Calculated properties

We ran r2SCAN+rVV10 on wurtzite-type GaN with gadolinium substituted on 33.3% of the cation sites (-1% biaxially strained (0001) film, disorder represented by a single Ga₃₂Gd₁₆N₄₈ SQS, concerted polarization flip through the flat-layered hexagonal structure) and found that its spontaneous polarisation along c, taken as half the switched charge is 112.7 μC/cm2, its mean anion travel with respect to the cation sublattice is 1.267 Å and its average dynamical charge per anion along the switching path is -2.95 e. We ran r²SCAN on phosphorus incorporated on the carbon sublattice next to scandium incorporated on the silicon sublattice in 4H-CSi [No. 186] (4H polytype, charge 0, C3v symmetry, atom: the defect's P, with 3 Si and 1 Sc as neighbours) and found that its on-site force constant along the stiffest axis (all other atoms fixed) is 24.5 eV/Å², its on-site force constant along the intermediate principal axis (all other atoms fixed) is 24.3 eV/Å² and its minimum principal value of the onsite force-constant tensor Φii (all other atoms clamped) is 21.7 eV/Å². When Ti(NH3)CpCl adsorbed on N/Ti-terminated TiN(100) is calculated with rev-vdW-DF2 (remark: this method missed its lab check), the E_f [Ti(s)/CH₄(g)/HCl(g)/NH₃(g)/H₂(g) references] is 1.63 eV. We ran r2SCAN+rVV10 on a single Cr adatom at a B step (with a triangular microfacet) of Ag(111) and found that its shortest distance to an Ag atom at the bottom of the step is 2.73 Å, its q_Bader at the step foot is 0.55 e and its absolute Hirshfeld spin moment at the foot of the step is 4.58 μ_B. We ran r2SCAN+rVV10 on one triplet O2 molecule in SiN:H (Si-rich, amorphous, H content 13 at.%, model Si₅₂N₅₆H₁₆) (energetically preferred site in one glass model, centered 2.04 Å from the nearest atom of the unperturbed network, closest approach O–H at 2.13 Å) (remark: not checked against measurements; the glass is a bond-switching model; the search can miss sites where the gas takes an electron or reacts) and found that its solution energy (relative to the free gas, negative if bound) is 0.05 eV and its zero-point energy correction to the solution energy is 0.04 eV. We ran ωB97M-V/SMD//B3LYP-D4 on the Si-H bond cleavage of cluster SiH(GeH₃)₂-H (SiGe model) by OH⁻(aq) with N(CH₃)₄⁺(aq) (associative mechanism, 3 additional explicit waters, preformed etchant complex at 1 mol/L) (remark: this method missed its lab check; in ωB97M-V/SMD it lies below a neighboring minimum, so is no barrier from that side) and found that its relative Gibbs energy of the third transition state (hydrogen transfer, 25 °C, separated reactants = 0) is 48.5 kJ/mol. When one H atom captured by the Ta monovacancy in tetragonal N₂TaTi [No. 141] (H with 1 NN N, one host atom moved: Ti_Ti → Ti_Ta, incl. E_f of the vacancy, H relative to H₂(g), removed Ta relative to pure Ta) is calculated with RPBE on rescaled r2SCAN geometries (remark: not checked against measurements; the real crystal is probably full of vacancies, unlike this ideal one), the solution energy without ZPE correction is 0.57 eV and the dissolution energy with r2SCAN zero-point correction is 0.74 eV. When the reaction Ga(CH3)3(g) + H* → Ga(CH3)2* + CH4(g) (exchange with a surface group; the two bonds swap partners) at a surface Ge atom on Ge(001) surface with a 2×1 surface unit cell and H termination (surface supercell of 2.56 nm²) is calculated with transition-state theory on ωB97M-V//r2SCAN+rVV10 with a CCSD(T) cluster correction (remark: not checked against measurements), the log10 r (r in s⁻¹ per free site), from the gas phase at 1 Torr and 300 °C is -5.1, the log10 r (r in s⁻¹ per free site), from the gas phase at 1 Torr and 400 °C is -4.2, the log10 r (r in s⁻¹ per free site), from the gas phase at 1 Torr and 500 °C is -3.5, the log10 k_ads→TS (k in s⁻¹) at 300 °C is 2.1, the log10 k_ads→TS (k in s⁻¹) at 400 °C is 3.5 and the log10 k_ads→TS (k in s⁻¹) at 500 °C is 4.6. When a Ga atom (with a share of the trapped electrons; neighbours O at 1.87, 1.89 and 1.91 Å; nearest metal Ga at 2.53 Å; 2.46 Å from the defect) at interstitial H (charge -1; as a hydroxyl; nearest metals Ga at 2.5 Å, Ga at 2.6 Å, In at 2.6 Å, Ga at 2.8 Å and In at 2.8 Å) in amorphous In-Ga-O with In:Ga = 1:2 is calculated with r2SCAN ΔSCF (remark: not checked against measurements; a learned potential made the glass; metals trap two of the electrons, and in HSE06 such forms are almost never as stable as charge +1; includes a lasting rearrangement of the glass; without the cell's charged background, about 0.2 eV higher per unit of positive charge), the Ga 2p BE shift vs. mean Ga BE of the defect-free film is -0.50 eV. We ran r²SCAN on gallium incorporated on the vanadium sublattice in hexagonal AlCV₂ [No. 194] (remark: not checked against measurements) and found that its defect formation energy of dissolved Ga, chemical potentials fixed by bulk Ga and bulk V is 2.91 eV. We ran ωB97M-V/SMD//B3LYP-D4 on the intermediate in the aqueous oxidation of the Si-Si bond of Si(OH)F-Si on an edge of a ten-atom cage cut from silicon and capped with H, as on a (100) face (a cluster model of silicon) by H2O2 with HCl (3 further explicit waters, etchant at 1 mol/L, its parts already together, multistep oxidation; at this point: adduct) and found that its bond order (Wiberg) of the Si–Si linkage to the departing fragment is 0.89, its IAO charge on the central Si atom is 1.15 e and its IAO partial charge of the leaving silicon atom is -0.02 e. When a freestanding (0001)-oriented film of wurtzite AlN (P63mc, 6 cation layers thick) ((2×2) surface cell, NH₂⁻ on the positive face and H⁺ on the negative face, 1 of each added per 33 Å²) is calculated with PBEsol on r2SCAN+rVV10 geometries (remark: not checked against measurements; unsure, as the film's gap is nearly or fully closed in r2SCAN+rVV10; without spin, though a triplet is lower in r2SCAN+rVV10; includes the effect of the field from its faces' net charge; it may have no barrier to the lower form; only metastable), the surface excess energy per unit area relative to the parent crystal and gaseous NH₃ at 0 K, averaged over both sides is 2.401 J m⁻² and the E − E(bulk P63mc wurtzite + free NH₃) at 0 K is 416.2 meV per cation. When an ordered monolayer of the thiol C12H26S (R-SH → RS* + ½ H2, R = dodecyl) on adsorbate-free Ti(0001) surface is calculated with optB88-vdW on rev-vdW-DF2 geometries (remark: not checked against measurements; r2SCAN+rVV10's magnetism here may be an artefact; a small difference, which magnifies errors; at one density or more, without spin, though the layer may be magnetic), the differential reaction energy per molecule from 3.85 to 4.49 molecules/nm² (negative = favorable) is -3.5 eV and the differential reaction energy per molecule from 4.49 to 5.39 molecules/nm² (negative = favorable) is -4.5 eV. When the band of the bend of OH bonded to Hf and Si (one mode per cell) at the reacting site after the step In-O-H* + HfCl4 → In-O-HfCl3* + HCl (earlier: InMe3 binds at O-H and loses Me as CH4, then H2O replaces the grafted group's Me with OH, releasing CH4 (twice)) on hydroxylated (101) face of α-cristobalite SiO₂ with 4.9 OH nm⁻² present as single silanols (simulation cell of 1.6 nm²) is calculated with rev-vdW-DF2 (remark: not checked against measurements; the product may have lower forms), the integrated IR absorption intensity per cell, polarised along the surface normal is 78 km/mol. We ran PBEsol ΔSCF on r2SCAN+rVV10 geometries on an O atom (bonded to H and C; donating an H bond to O) of intact adsorbed HCOOH on wurtzite (B4) ZnO with a bare (10-10) surface (areal coverage of 0.75 per square nanometer) (remark: not checked against measurements; at best metastable, as a reacted form is lower) and found that its O 1s core-level shift with respect to the O atom bound to H and C in gaseous HCOOH is -2.85 eV. When a supported Ti cluster (6 atoms) on clean TiO₂(110) in the rutile structure (most favorable lying-down configuration) is calculated with r2SCAN+rVV10 (remark: depends on the slab's thickness; the flat form isn't level), the smallest Ti-Ti separation within the cluster is 2.56 Å, the nearest-neighbor distance to a surface O atom is 1.81 Å, the Bader net charge on the supported cluster (positive = electron-deficient) is 5.07 e, the Hirshfeld-partitioned net spin moment on the supported cluster is 1.5 μ_B and the binding energy of the cluster to the surface, relative to the free cluster in the same frozen geometry (positive if bound) is 17.22 eV. We ran RPBE//rev-vdW-DF2 on RuCl₄ adsorbed on RuAl(110) exposing both Al and Ru atoms (remark: the same calculation in rev-vdW-DF2 missed its lab check on binding energies) and found that its harmonic ΔG_ads at 200 °C, 10 Pa is -2.58 eV, its harmonic ΔG_ads at 300 °C, 10 Pa is -2.29 eV and its harmonic ΔG_ads at 400 °C, 10 Pa is -2.00 eV. When N-doped InSb (F-43m, 9.0×10²⁰ cm⁻³, 6.25% of Sb sites substituted) (ordered doping with neutral centers, lattice parameters constrained to undoped r2SCAN+rVV10 values, excluding spin-orbit coupling) is calculated with LAK on r2SCAN geometries (remark: not checked against measurements; the doped cell's gap is inverted; the doped cell is a semimetal), the energy shift of the top of the valence band on doping, with the cores of the host atoms lined up is -0.074 eV, the band-unfolding weight of the VBM state is 85 %, the N contribution to the valence band maximum is 2.1 %, the doping-induced conduction band edge shift (aligned at the host cores) is -0.825 eV, the unfolded spectral weight of the conduction band minimum is 66 % and the percentage contribution of nitrogen to the conduction band minimum (CBM) is 4.4 %. We ran r²SCAN on an O atom (bonded to 2 In and 2 Ga; 2.64 Å from the defect) at an O vacancy holding two H (charge +2; as one H on metal and a hydroxyl; the missing O was bonded to 2 In and 2 Ga; nearest metals Ga at 1.9 Å, Ga at 2.4 Å, In at 2.5 Å, In at 3.0 Å and In at 3.4 Å) in a-InGaZnO (In:Ga:Zn = 2:3:1) (remark: not checked against measurements; a learned potential made the glass; without the cell's charged background, about 0.2 eV higher per unit of positive charge; with the core hole its sign may differ) and found that its initial-state O 1s core-level binding energy shift relative to the O average in the defect-free film is 0.25 eV and its initial-state chemical shift of the O 1s XPS binding energy from the same atom's defect-free value is -0.06 eV. We ran LAK on r2SCAN geometries on an O atom (bonded to 3 In and 1 Zn; 3.90 Å from the defect) at an O vacancy holding one H (charge +1; as H on metal; the missing O was bonded to 4 Zn; nearest metals Zn at 1.9 Å, Zn at 1.9 Å, Zn at 1.9 Å, Zn at 2.2 Å and Ga at 3.4 Å) in amorphous In-Ga-Zn oxide (In:Ga:Zn = 5:1:6) (remark: such values missed their lab check; a learned potential made the glass) and found that its ¹⁷O C_Q is 1.76 MHz. We ran r²SCAN on strontium incorporated on the hafnium sublattice next to an oxygen monovacancy in monoclinic HfO₂ [No. 14] (O site, CN = 3 (Hf), d_avg = 2.08 Å, M = 0 μB (q = +2), 1 μB (q = +1), metastable at q = +2) (remark: may be a broken-symmetry spin state; one charge is never the lowest (negative U); one charge would lose its carrier to a band; the host itself traps this carrier about as well; this method missed its lab check) and found that its (+2/+1) double donor level above the valence band is -0.18 eV and its (+2/+1) double donor level below the conduction band is 4.76 eV. We ran HSE on palladium incorporated on the gallium sublattice in zinc-blende AsGa (charge -1, spin 1, about C3v symmetry, nucleus: As with 4 Ga at 2.45 to 2.47 Å, 6.18 Å from the atom with the most spin, mean of 6 alike) (remark: the ground state is unsure; sensitive to the k-mesh) and found that its Voronoi spin population of the atom is 0.030 electrons, its integrated s spin density inside the atomic PAW sphere is 0.002 electrons and its PAW-sphere p spin population of the atom is 0.017 electrons. We ran r2SCAN ΔSCF on r2SCAN+rVV10 geometries on a surface Ta atom (bonded to 5 O, and to S of the adsorbate; 3.8 Å below the adsorbate-free surface's top heavy atom) beside intact adsorbed EtSH on amorphous Ta2O5 with 4.7 OH per nm² (coverage 0.79 per nm²) (remark: its lab check passed, but had no case like this; one small patch, and a learned potential made the glass; the surface is metastable, as it has a lower form; less sure for a transition metal in a compound) and found that its Ta 4f7/2 binding energy shift relative to the substrate peak is -0.34 eV, its initial-state part of BE(Ta 4f7/2) − BE(substrate Ta 4f7/2) is -0.29 eV and its screening component of the substrate-referenced tantalum 4f7/2 binding-energy shift is -0.05 eV. We ran r2SCAN+rVV10//rev-vdW-DF2 on HCHO adsorbed on a (0001) ruthenium surface already carrying 2.5 acetylacetonate groups per square nanometer (1.59 nm² cell, acac: acetylacetonate) (remark: the same calculation in rev-vdW-DF2 missed its lab check on clean surfaces; the clean surface's cell may differ in width) and found that its change in adsorption energy relative to the clean surface (positive = weaker binding) is 0.10 eV. When N_O point defect close to the interface of amorphous Al₂O₃ on amorphous InGaZnO₄ (at a depth of 5.2 Å in amorphous Al₂O₃ from interface 2, 3-fold coordinated by Al) is calculated with HSE (remark: one site in one model), the net spin magnetic moment in charge state -1 is 0.00 μ_B, the shortest bond distance from the N atom, to a neighbouring Al, charge state -1 is 1.795 Å and the IAO atomic charge of N for the defect in charge state -1 is -1.15 e. We ran optB86b-vdW on r2SCAN geometries on manganese at an interstitial site in orthorhombic CMo₂ [No. 60] and found that its Mn magnetic moment is 0.4 μ_B. When an O atom (bonded to 1 In and 3 Zn; 2.63 Å from the defect) at an O vacancy holding one H (charge +1; as H on metal; the missing O was bonded to 1 Ga and 3 Zn; nearest metals Zn at 2.0 Å, Zn at 2.2 Å, Ga at 2.3 Å, Zn at 2.7 Å and Zn at 3.3 Å) in a-InGaZnO (In:Ga:Zn = 2:1:2) is calculated with LAK on r2SCAN geometries (remark: such values missed their lab check; a learned potential made the glass), the ¹⁷O C_Q is 1.72 MHz. We ran DD-r2SCAN + one-dimensional multiphonon theory with HSE06 coupling on nitrogen at an interstitial site in monoclinic O₂Zr (total magnetic moment 0 μB for q = +3 and 1 μB for q = +2) (remark: the host also self-traps holes; the repulsion is overstated; such values missed their lab check badly, and real capture can be far faster) and found that its direct nonradiative multiphonon hole capture cross section at T = 300 K, initial charge state +2 is 9.5e-20 cm². We ran r2SCAN+rVV10 on a bilayer of GaSe-type GaInSe2 (Se-Ga-In-Se from the bottom) on GaSe-type GaInSe2 (Se-In-Ga-Se from the bottom) sliding from AbbA BaaB to AbbA CbbC stacking (sites lettered from the bottom, anions in capitals) (remark: not checked against measurements) and found that its lattice parameter fixed to that of the isolated monolayer is 3.873 Å, its magnitude of the electrostatic potential step across a lone GaSe-type GaInSe2 layer on this lattice is 0.255 V and its interlayer binding energy (in AbbA CbbC stacking) is 14.72 meV/Å². We ran PBEsol on rescaled r2SCAN geometries on one He atom captured by the Ir monovacancy in orthorhombic IrSi [No. 62] (He coordinated by 6 Si and 4 Ir, vacancy formation energy included, He referenced to He gas and removed Ir to elemental Ir) (remark: not checked against measurements) and found that its solution energy without ZPE correction is 3.22 eV and its dissolution energy with r2SCAN zero-point correction is 3.32 eV. We ran transition-state theory with Eckart tunneling on ωB97M-V//ωB97X-D3(BJ) on SiCl₄ + GeH₃ → SiCl₃ + GeH₃Cl (abstraction, gas phase) and found that its log10(k∞/k_coll) at 100 °C is -15.6, its log10(k∞/k_coll) at 200 °C is -12.9, its log10(k∞/k_coll) at 300 °C is -11.2 and its log10(k∞/k_coll) at 400 °C is -10.0. We ran DD-PBE0 on HSE06 geometries on magnesium incorporated on the indium sublattice next to molybdenum incorporated on the indium sublattice in bixbyite In₂O₃ (charge +1, spin 1/2, on the In site with 6 O at a mean 2.18 Å and the In site with 6 O at a mean 2.19 Å, about C1 symmetry, nucleus: Mo with 6 O at 1.81 to 2.20 Å, part of the defect and with the most spin) (remark: not checked against measurements) and found that its quadrupole coupling constant e²qQ/h of ⁹⁵Mo is -4.40 MHz.